Calculated properties

formula & space group & theory & offset of the lowest direct gap above the band gap computed with DD-r²SCANH [eV] \\
\hline
chalcopyrite CdSiAs₂ & I4̄2d, no. 122 & DD-r2SCANH with spin-orbit coupling & 0.00 \\
rhombohedral LaOF & R-3m & DD-r2SCANH with spin-orbit coupling & 0.00 \\
CsTaWO6 & Ima2 & DD-r2SCANH with spin-orbit coupling & 0.17 \\
YNaO₂ & R3̄m, no. 166 & DD-r2SCANH with spin-orbit coupling & 0.00 \\